## gas-phase dissociation InHMeCl → InHCl + CH3
CCSD(T)//ωB97X-D3(BJ) results
remark: not checked against measurements
D_0: 2.71 eV

## SiH(CH3)3* → Si(CH3)3* + H* on Ir(111) precovered with 11.6 F/nm², surface cell area 1.03 nm²
rev-vdW-DF2 results
transition-state Si–H bond length for the bond being broken: 2.17 angstrom
ν_imag of the transition state (magnitude, slab frozen): 207 cm-1
net adsorbate charge at the transition state from Bader analysis: 1.08 e
zero-point energy contribution to the forward activation barrier: -0.08 eV

## reaction Co(tmeda)Cl* → CoCl* + tmeda* on Co/Si-terminated CoSi(100), tmeda: tetramethylethylenediamine
rev-vdW-DF2 results
remark: this method missed its lab check; the barrier may be far too high, as the path may not begin at the reactant's lowest pose; DFT didn't follow the whole path
activation energy from the adsorbed reactant: 0.85 eV

## germanium (Ge) [Fd-3m, no. 227], substitutional Hf on the Ge site at the (111) intrinsic stacking fault, defect charge 0, its bulk site taken as zero
r²SCAN (VASP) results
remark: not checked against measurements
E_seg (hexagonal stacking, 0.4 Å from the fault midplane): -0.221 eV
E_seg (hexagonal stacking, 2.9 Å from the fault midplane): -0.155 eV
segregation energy in a cubic-stacked layer 3.7 Å from the fault centre: -0.078 eV
segregation energy in a cubic-stacked layer 10.3 Å from the fault centre: -0.004 eV

## low-density amorphous InGaZnO4 (4.75 g/cm³), Ga atom (bonded to 4 O; 3.95 Å from the defect) at an O vacancy (charge +2; the missing O was bonded to 2 In, 1 Ga and 1 Zn; nearest metals Ga at 2.1 Å, In at 2.2 Å, In at 2.7 Å, Zn at 2.9 Å and Ga at 3.1 Å)
LAK on r²SCAN geometries results
remark: such values missed their lab check; a learned potential made the glass; includes a lasting rearrangement of the glass
⁷¹Ga quadrupole coupling constant (C_Q): -18.2 MHz

## CH2C(O)NC* dissociation to CHC(O)NC* + H* at the (10-15) surface of ruthenium
rev-vdW-DF2 results
remark: not checked against measurements
reaction energy with each species adsorbed separately: 0.21 eV

## amorphous TiO2, reaction Ti-O + H2O → Ti-OH + H-O of one molecule with one Ti-O bond, at one 1.77 Å bond picked as typical, with the attacked Ti bonded to 6 O, and the leaving O to 2 Ti at an angle of 155° to the bond
transition-state theory on r²SCAN+rVV10 results
remark: not checked against measurements; a learned potential made the glass; other bonds change too; includes the molecule's move from another atom, where it may react more easily; rough, as the saddle's unstable mode wasn't resolved; the attacked bond doesn't fully break; no tunnelling or back reaction
common logarithm of the preexponential factor A in s⁻¹ (T = 25 °C, zero-point contribution included): 13.6
common logarithm of the preexponential factor A in s⁻¹ (T = 400 °C, zero-point contribution included): 13.4
common logarithm of the preexponential factor A in s⁻¹ (T = 900 °C, zero-point contribution included): 13.4

## Lu4B3C4 [P-1], r2SCAN structure, axes a < b < c
r²SCAN+SOC results
resistivity × mean free path (constant MFP, based on direction-averaged conductivity): 25.0 ×10⁻¹⁶ Ω m²

## Li2Sb [P-62c], r2SCAN structure
HSE06 + Boltzmann transport with a constant relaxation time results
remark: the same calculation in r2SCAN missed its lab check on Hall coefficients for a constant mean free path; this method found a gap on its coarse mesh, which may be false; a component's sign depends on the scattering that is assumed; may not be converged; so anisotropic that a polycrystal's value can lie far from the mean
normal Hall coefficient at 295 K (low field along a, negative for n-type conduction): 10.6 ×10⁻¹⁰ m³/C
ordinary Hall coefficient R0 in the low-field limit (T = 295 K, H ∥ c, negative for electrons): 34.8 ×10⁻¹⁰ m³/C
orientationally averaged weak-field ordinary Hall coefficient at 295 K: 18.7 ×10⁻¹⁰ m³/C

## 4H-silicon carbide, Si_i, overall spin moment 0 μB when the defect charge is +4, 1 μB when it is +3, metastable arrangement when it is +3
HISS results
remark: one charge is never the lowest (negative U); an unsure charge correction; such values missed their lab check
PL FWHM (0 K, electron capture, initial charge +4): 0.31 eV
full width at half maximum of the emission band at 0 K for hole capture at charge +3: 0.46 eV

## CuAu-ordered GaAlAs2 [P-4m2], interstitial F, an ordered alloy
r2SCAN meta-GGA results
shortest F–Al bond length, q = +1: 1.77 angstrom
shortest F–Al bond length, q = -1: 1.93 angstrom

## cubic BAs [F-43m], Cr on B's site
DD-RSH-CAM results
shortest Cr–As bond length, q = +1: 2.30 angstrom
Cr off-site displacement, q = +1: 0.20 angstrom
shortest Cr–As bond length, q = 0: 2.30 angstrom
Cr off-site displacement, q = 0: 0.13 angstrom
shortest Cr–As bond length, q = -1: 2.30 angstrom
Cr off-site displacement, q = -1: 0.12 angstrom

## reaction C2H4* → 2 CH2* on Si-terminated C54-TiSi2(111)
r²SCAN+rVV10//rev-vdW-DF2 results
remark: not checked against measurements
reaction energy with each species adsorbed separately: 0.29 eV

## amorphous indium gallium zinc oxide with an atomic ratio of In:Ga:Zn = 2:1:3, Zn atom (neighbours O at 1.89, 1.92, 2.02 and 2.16 Å; nearest metal Zn at 2.66 Å; 2.46 Å from the defect) at an O vacancy (charge +1; the missing O was bonded to 1 In and 2 Zn; nearest metals In at 1.4 Å, Zn at 2.5 Å, Zn at 2.8 Å, In at 3.0 Å and Zn at 3.2 Å)
HSE06 on r²SCAN geometries results
remark: not checked against measurements; a learned potential made the glass; the isotropic part lacks core polarization; this form is never the stable one in HSE06
⁶⁷Zn isotropic hyperfine parameter A_iso: -6.8 MHz
⁶⁷Zn HFC tensor principal value of least magnitude: -5.2 MHz
⁶⁷Zn hyperfine principal value (intermediate in magnitude): -6.8 MHz
largest-magnitude ⁶⁷Zn A-tensor principal component: -8.2 MHz

## gaseous ZnCl(dmp), name: chloro(3-dimethylaminopropyl)zinc
ωB97M-V without VV10//ωB97X-D3(BJ) results
dipole moment: 4.84 D

## Rh(111) with an adatom, reaction RhCl2(CO)* → RhCl2(CO)(g) at the added Rh atom (originally bonded to 3 Rh), 1.55 nm² surface cell
RPBE//r²SCAN+rVV10 results
remark: not checked against measurements; a state may be metastable; its electronic state is in doubt; r2SCAN+rVV10's magnetism here may be an artefact
ΔE_des of the etch product: 2.33 eV

## isolated system of one neutral nickel atom and one neutral zinc atom, lowest potential curve found, separated-atom asymptote set to zero
scalar-relativistic ωB97M-V results
remark: not checked against measurements
two-body interaction energy at 0.25 Å separation: 8791.2 eV
two-body interaction energy at 0.3 Å separation: 5707.0 eV
two-body interaction energy at 0.35 Å separation: 3910.0 eV
two-body interaction energy at 0.4 Å separation: 2631.2 eV
two-body interaction energy at 0.45 Å separation: 1805.9 eV
two-body interaction energy at 0.5 Å separation: 1275.4 eV

## amorphous silicon oxycarbide with 9% C and no H (modelled as Si42C10O64), one H2 molecule, at one cell's bottleneck, in a ring of 10 Si, 1 C and 9 O atoms, centred 2.33 Å from the nearest atom of the undisturbed glass, closest contact H to O 2.20 Å
r²SCAN on r²SCAN+rVV10 geometries results
remark: not checked against measurements; the glass is a bond-switching model
permeation barrier (highest point on the lowest-barrier path through the glass, relative to the free gas): 0.22 eV
energy barrier for diffusion along the easiest path through the glass (highest point minus lowest-energy site): 0.26 eV

## gaseous MoF3(NH2), name: amidotrifluoromolybdenum
ωB97M-V//ωB97X-D3(BJ) results
remark: not checked against measurements
vertical ionization potential: 8.82 eV
adiabatic ionisation energy: 8.23 eV
vertical electron affinity: 0.62 eV
adiabatic electron affinity EA_ad: 1.60 eV
VDE (anion): 2.61 eV

## gas-phase reaction SnH3(NH2) → SnH2 + NH3
PBE0-D3(BJ) results
remark: not checked against measurements
enthalpy of activation at 298 K (one step): 193.7 kJ/mol
STS − S_reactants at 298 K and 1 bar, single step: 4 J/(mol K)

## monoclinic HfO2, space group P21/c, with Sc on 6.25% and Nb on 6.25% of cation sites, fully relaxed Hf28Sc2Nb2O64 supercell, one special quasi-random structure
r2SCAN meta-GGA results
remark: not checked against measurements
shortest edge length of the pseudo-cubic unit cell: 5.101 angstrom
pseudocubic lattice parameter bpc, with apc ≤ bpc ≤ cpc: 5.171 angstrom
longest pseudocubic axis: 5.285 angstrom

## amorphous SiO2 with 4.1 OH per nm², reaction [CHO2]* + Mo(CO)6 → [CHO2]Mo(CO)5* + CO at a full inhibitor layer of HCOOH (bound by HCOOH + OH* → CHO2* + H2O; 4.1 per nm²), 1.45 nm² cell, gas at 10 Pa
transition-state theory on r²SCAN+rVV10 results
remark: not checked against measurements; from a constrained structure, not a true saddle; one patch of a glass that a learned potential made; the slab has a lower form; with estimated vibrations
Ea(from adsorbed state, 250 °C) in the Arrhenius rate law: 1.34 eV
log10 of the pre-exponential factor for the reaction from the adsorbed state in s⁻¹ at 250 °C: 12.9
lg(k/s⁻¹) for the reaction starting from the adsorbed state, 250 °C: -0.1
log10 of the backward rate constant (s⁻¹) at 250 °C: 7.2
log10 γ (γ = reaction probability per collision) at 250 °C: -12.3

## diamond cubic Si [Fd-3m], Al on Si's site next to Pt on Si's site, charge 0, spin 1/2, about C1 symmetry, nucleus: Si with 3 Si at 2.34 to 2.36 Å and 1 Pt at 2.35 Å, with the most spin
DD-PBE0 on HSE06 geometries results
remark: the isotropic part lacks core polarization
A_iso(²⁹Si): -53.5 MHz
A_dip(²⁹Si) (A∥ = A_iso + 2A_dip): -22.8 MHz

## B3 aluminum arsenide, Zr_Al
r2SCAN meta-GGA results
QTAIM charge of the Zr atom with the defect in the +1 charge state: 1.80 e

## amorphous In-Zn oxide (In:Zn = 1:1), In atom (bonded to 6 O; 3.93 Å from the defect) at an O vacancy holding one H (charge +1; as H on metal; the missing O was bonded to 3 In and 1 Zn; nearest metals Zn at 2.0 Å, In at 2.2 Å, In at 2.2 Å, In at 2.7 Å and Zn at 3.3 Å)
HSE06 on r²SCAN geometries results
remark: such values missed their lab check, which had only other elements; a learned potential made the glass
nuclear quadrupole interaction constant C_Q(¹¹⁵In): -184 MHz

## gaseous HfCl3(StBu), name: (tert-butanethiolato)trichlorohafnium
ωB97M-V//ωB97X-D3(BJ) results
Hf 5d character of the excess-electron orbital in the relaxed anion: 66 %
Cl 3p character of the excess-electron orbital in the relaxed anion: 9 %
Hf 6s character of the excess-electron orbital in the relaxed anion: 7 %
share of the attached electron's orbital in the relaxed anion not accounted for by the isolated atoms' occupied shells: 12 %
√⟨r²⟩ of the excess-electron orbital at the anion's equilibrium structure: 1.8 angstrom

## C2H4/MoSi2(110) (tetragonal phase, Mo/Si-terminated)
RPBE//rev-vdW-DF2 results
remark: the same calculation in rev-vdW-DF2 missed its lab check
E_ads (negative if bound): -0.36 eV
formation energy relative to CH4(g) and H2(g): 2.06 eV

## LaRhIn [P-62m, no. 189], cell and coordinates from the r²SCAN meta-GGA
r2SCAN meta-GGA results
(ρ₀λ)_a, constant mean free path: 22.5 ×10⁻¹⁶ Ω m²
ρ₀λ product along c (constant mean free path approximation): 12.3 ×10⁻¹⁶ Ω m²
resistivity × mean free path (constant MFP, based on direction-averaged conductivity): 17.6 ×10⁻¹⁶ Ω m²

## intermediate species in the vapor-phase ligand exchange of NiCl2 with AlH3 producing NiHCl and AlH2Cl, 2S + 1 = 3, old and new bonds coexisting
ωB97X-D3(BJ) results
aluminum–chlorine distance for the bond that the reaction forms: 2.18 angstrom
Mayer bond order of the Al–Cl bond formed in the reaction: 0.88

## a-In-Ga-O (cation ratio In:Ga = 1:1), without defects
LAK on r²SCAN geometries results
remark: such values missed their lab check; a learned potential made the glass
¹⁷O NMR quadrupolar coupling C_Q (mean absolute value, averaged over 4 melt-quench models): 3.92 MHz
average absolute oxygen-17 quadrupole coupling constant C_Q (smallest of 4 quenched samples): 3.77 MHz
¹⁷O NMR quadrupolar coupling C_Q (mean absolute value, maximum over 4 melt-quench models): 4.12 MHz
scatter (1σ) of the mean size of the quadrupole coupling C_Q of ¹⁷O (over 4 quenched samples): 0.15 MHz
mean size of the quadrupole coupling C_Q of ⁷¹Ga (mean over 4 quenched samples): 16.3 MHz
mean size of the quadrupole coupling C_Q of ⁷¹Ga (lowest of 4 quenched samples): 15.3 MHz

## the reaction Co(acac)* → Co(CH3C(O)CHC(CH2)O)* + H* on Si-terminated CoSi2(111), acac: acetylacetonate
harmonic transition-state theory on RPBE//rev-vdW-DF2 results
decadic logarithm of the forward rate coefficient in s⁻¹ at 200 °C: 0.6
decadic logarithm of the forward rate coefficient in s⁻¹ at 300 °C: 2.7
decadic logarithm of the forward rate coefficient in s⁻¹ at 400 °C: 4.2
log10 kb (s⁻¹ per site, unit coverages) at 300 °C: 1.0

## 2H-WSe2 [P63/mmc], interstitial Ti
r²SCAN+rVV10 results
QTAIM charge of the Ti atom with the defect in the +2 charge state: 1.38 e
QTAIM charge of the Ti atom with the defect in the +1 charge state: 1.19 e